Computed values

interstitial oxygen near the interface of an Al₂O₃ layer on Ga-terminated GaAs(001) (2.4 Å into the GaAs from interface 2, the lower cation-terminated (001) face of GaAs against Al2O3, bonded to 1 As + 1 Ga at charge 0, bonded to 4 Ga at charge -2) was studied in DFT-r2SCAN (remark: one site in one model; shallow levels aren't counted), where its charge state stable throughout the band gap of GaAs equals 0.00 e.